First-principles data

When GaCl₆³⁻ (aq) (octahedral, S = 0) is calculated with ωB97M-V/SMD//B3LYP-D4 with no outer waters, the q_IAO(Ga) is 0.61 e and the average net charge per Cl ligand from IAO population analysis is -0.60 e.
When Mg on Hf's site next to a vacancy of O in HfO2 (Pca21) (in its lowest form at each charge) is calculated with r2SCAN (remark: not checked against measurements), the transition level ε(0/-) measured from the VBM is 3.67 eV, the pressure coefficient of ε(0/-1) − EV is 1 meV/GPa and the linear pressure coefficient of E_CBM − ε(0/-1) is 10 meV/GPa.
When a Zn atom (bonded to 4 O; 2.97 Å from the defect) at an O vacancy holding one H (charge -1; as H on metal; the missing O was bonded to 1 In, 1 Ga and 1 Zn; nearest metals Zn at 1.8 Å, In at 2.4 Å, Ga at 2.8 Å, In at 2.9 Å and Zn at 3.0 Å) in a-InGaZnO₄ at a low density of 5.53 g/cm³ is calculated with HSE06 on r2SCAN geometries (remark: such values missed their lab check; a learned potential made the glass; metals trap two of the electrons, and in HSE06 such forms are almost never as stable as charge +1; includes a lasting rearrangement of the glass), the nuclear quadrupole coupling constant C_Q of ⁶⁷Zn is 6.6 MHz.
We ran HSE06 ΔSCF on r2SCAN+rVV10 geometries on a surface Al atom (bonded to 3 N, and to Cl of the adsorbate; level with the adsorbate-free surface's top heavy atom; Al-N 1.84 to 1.92 Å, Al-adsorbate Cl 2.28 Å; one of 2 alike) beside intact adsorbed ZrCl4 on AlN(101̄0) (clean surface) (coverage 1.08 × 10¹⁴ cm⁻²) (remark: its lab check passed, but had no case like this; its calibration, in a metal, may not carry over) and found that its Al 2p3/2 core-level binding energy (CLBE, from the surface's pre-adsorption vacuum level, aligned to one measured peak) is 78.69 eV.
We ran r2SCAN-D4//ωB97X-D3(BJ) on the gas-phase dissociation ZrCl3(OSiMe3) → ZrCl3 + OSiMe3 (remark: not checked against measurements) and found that its bond cleavage energy at 0 K is 5.63 eV.
We ran DD-PBE0 on interstitial O in amorphous Ga-Zn oxide (Ga:Zn = 5:1) (at a site where it rests at charge 0 as a peroxide ion, with O bonded to Ga at 1.87 Å, and O bonded to Ga at 1.87 Å, Ga at 2.11 Å, Fermi level at the conduction band minimum, against ½O2) (remark: a learned potential made the glass; not checked against measurements, and a related check on crystals missed; one site in one model; includes a lasting rearrangement of the glass) and found that its defect formation energy E^f[X^q] for q = -2 is -3.51 eV.
When SiH(NMe2)3 adsorbed on Ir(111), with a quarter layer of O in fcc hollows (2×2) (coverage 0.98 per nm², intact) is calculated with rev-vdW-DF2 (remark: at best metastable, as a reacted form is lower in r2SCAN+rVV10), the shortest H_ads–Ir_surf bond distance is 1.73 Å.
When the gas-phase reaction Zr(OEt)4 + HF → ZrF(OEt)3 + EtOH is calculated with r2SCAN-D4//PBE0-D3(BJ) (remark: not checked against measurements), the enthalpy change of the reaction at 298 K is -50.9 kJ mol⁻¹.
When gaseous Ti(OEt) (name: ethoxotitanium) is calculated with ωB97M-V without VV10//ωB97X-D3(BJ) (remark: a ground state's spin is unsure), the dipole moment is 0.79 D.
When a freestanding (100) thin film (t = 3.94 nm) of Mo (Im3̄m) (25 monolayers) is calculated with r2SCAN, the relaxed interlayer spacing d_1,2 (layers numbered from the top) is 1.369 Å, the relaxed interlayer spacing d_2,3 (layers numbered from the top) is 1.645 Å and the relaxed interlayer spacing d_3,4 (layers numbered from the top) is 1.536 Å.
When V_O with added H near the a-Al₂O₃/a-SiO₂ interface (d_int = 1.2 Å (in a-Al₂O₃, from interface #1)) is calculated with r2SCAN (remark: one site in one model; a nearby site is lower; a lower state of another sort isn't counted; includes a wider rearrangement of the stack; a lower structure may be missing; not checked against measurements), the binding energy Eb referenced to an isolated H atom, positive for a bound state, for the Fermi level at the middle of the amorphous Al₂O₃ band gap is 2.94 eV.
We ran r2SCAN+rVV10 on a RuAl(110)/FE-Hf₀.₅Zr₀.₅O₂(001) (Pca2_1)/RuAl(110) junction at zero bias (short circuit) (4 cation planes thick, ordered alloy, CsCl-type RuAl strained to fit the film, abrupt single-domain model, polarization counted from cubic fluorite, at the interface that the polarization points away from) (remark: not checked against measurements) and found that its areal density of Zr(film)–Ru(electrode) contacts is 6.3 per nm², its minimum distance between Zr in the film and Ru in the electrode is 2.72 Å, its average Zr(film)–Ru(electrode) bond length is 3.27 Å, its areal density of Hf(film)–Ru(electrode) contacts is 6.3 per nm², its minimum distance between Hf in the film and Ru in the electrode is 2.76 Å and its average Hf(film)–Ru(electrode) bond length is 3.32 Å.
When a complex of a Ca-on-Ga substitution and interstitial H in wurtzite GaN (P6₃mc) (total spin moment of 1 μB in the +1 charge state and 0 μB in the 0 charge state) is calculated with HISS (remark: such values missed their lab check), the spectral width of the emission at T = 0 K (e⁻ capture, initial q = +1) is 0.44 eV.
When the Mn(SiCl₃)(CO)₅ crystal (molecular solid, P21/c, 8 f.u. per primitive cell) is calculated with r2SCAN-D4//rev-vdW-DF2 (remark: the same calculation in rev-vdW-DF2 missed its lab check on differences between like compounds), the sublimation energy excluding zero-point and thermal contributions is 88.0 kJ mol⁻¹, the heat of sublimation at 298 K is 82.0 kJ mol⁻¹ and the D4 vdW part of the vibrationless sublimation energy is 54.1 kJ mol⁻¹.
When interstitial C next to interstitial O in diamond cubic Si (Fd-3m) (charge +1, spin 1/2, about Cs symmetry, nucleus: Si with 1 C at 1.81 Å and 3 Si at 2.34 to 2.39 Å, 1.81 Å from the atom with the most spin) is calculated with HSE06 (remark: sensitive to the k-mesh), the atomic spin population (Voronoi partitioning) is 0.017 electrons, the integrated s spin density inside the atomic PAW sphere is -0.003 electrons, the p contribution to the site's PAW-sphere spin magnetisation is -0.007 electrons and the d-projected spin magnetization within the atom's PAW sphere is 0.011 electrons.
When W(CO)₆ on bare CoSi₂(111) terminated by a Si-Co-Si trilayer (coverage 0.91 per nm², reacted: split into WC5O5 (on Co and Si) and CO (on Co), 1 W-C bond opened) is calculated with rev-vdW-DF2 (remark: not checked against measurements; other products may be lower), the energy change on reactive adsorption of the gas-phase molecule (negative if exothermic) is -1.85 eV.
When HfO₂:Dy (6.25 cat%) in the monoclinic P21/c phase with compensating V_O on 1.56% of sites (fully relaxed, single Hf₃₀Dy₂O₆₃ SQS) is calculated with r2SCAN+rVV10 (remark: not checked against measurements), the Hill average of the bulk modulus, KH is 198 GPa and the Hill average of the shear modulus, μH is 97 GPa.
We ran r2SCAN+SOC + Boltzmann transport with a constant mean free path on Ta3S2 (Aem2) (r2SCAN structure, axes c < a < b) (remark: the same calculation in r2SCAN missed its lab check; its Fermi surface is small, so slight doping could change this greatly; so anisotropic that a polycrystal's value can lie far from the mean) and found that its 1/(e·abs(mean RH)) at 295 K is 0.174 ×10²² cm⁻³ and its Hall mobility at 295 K divided by the mean free path in nm is 1.06 cm² V⁻¹ s⁻¹.
When gaseous SiF2ClBr (name: bromochlorodifluorosilane) is calculated with B2GP-PLYP-D3(BJ)//ωB97X-D3(BJ) (remark: not checked against measurements), the electron affinity (adiabatic) is 0.66 eV and the VDE of the anion is 2.81 eV.
We ran r2SCAN on V_O with added S near the a-HfO₂/a-InGaZn₄O₇ interface (d_int = 0.6 Å (in a-InGaZn₄O₇, from interface #1)) (remark: one site in one model; not checked against measurements) and found that its detachment energy of sulfur as a free atom, with the charge state staying at +1 is 3.64 eV and its detachment energy of sulfur as a free atom, with the charge state staying at 0 is 5.06 eV.
When the reaction Pt(CH3)3(Cp)* + H* → Pt(CH3)2(Cp)* + CH4* on Si-terminated PtSi(011) (axes b < a < c) is calculated with harmonic transition-state theory on RPBE//rev-vdW-DF2, the log10 of the forward rate constant in site⁻¹ s⁻¹ at 200 °C and unit coverages is 1.2, the log10 of the forward rate constant in site⁻¹ s⁻¹ at 300 °C and unit coverages is 3.1, the log10 of the forward rate constant in site⁻¹ s⁻¹ at 400 °C and unit coverages is 4.5 and the log10(k_rev/s⁻¹) at 300 °C, per site at unit coverages is -9.1.
We ran HSE06 on polar orthorhombic (Pca21) ZrO2 with Pb on 6.25% of the cation sites and compensating vacancies on 3.12% of the O sites (stress-free, one quasi-random Zr30Pb2O62 cell, single domain, axis 1 the long one and 3 along the polarization as counted from fluorite) (remark: not checked against measurements) and found that its piezoelectric tensor component d33 is -1.1 pm/V, its piezoelectric tensor component d31 is -4.7 pm/V, its piezoelectric tensor component d32 is -3.8 pm/V, its piezoelectric tensor component d15 is -4.6 pm/V, its piezoelectric tensor component d24 is 7.0 pm/V and its clamped-film piezoelectric coefficient d33,f along c is -3.45 pm/V.
When an acetylacetonate (acac) adlayer on Ru(0001) (1.59 nm² cell, acac: acetylacetonate) is calculated with rev-vdW-DF2, the work function of the adsorbate-covered surface at 2.5 per nm² is 3.63 eV, the q_Bader per adsorbate (average, 2.5 nm⁻²) is -0.83 e, the work function of the adsorbate-covered surface at 3.1 per nm² is 3.23 eV, the q_Bader per adsorbate (average, 3.1 nm⁻²) is -0.82 e, the work function of the adsorbate-covered surface at 3.8 per nm² is 2.99 eV and the q_Bader per adsorbate (average, 3.8 nm⁻²) is -0.75 e.
When a complex of a Cl-on-C substitution and interstitial H in 4H-SiC (P6₃mc) (4H polytype, charge +2, on the C site with 4 Si at 1.89 Å, atom: Si with 1 H at 1.46 Å, 3 C at 1.84 to 1.85 Å, 1 Cl at 2.49 Å and 2 Si at 2.62 to 2.63 Å, 1.5 Å from the defect) is calculated with PBEsol ΔSCF on r2SCAN geometries (remark: such values missed their lab check; the frozen core may make Si's shifts 10 to 20% too large), the Si 2p BE shift referenced to the same crystallographic site in the pristine host is 0.41 eV and the Si 2p XPS chemical shift vs. the mean of all silicon sites in the defect-free crystal is 0.43 eV.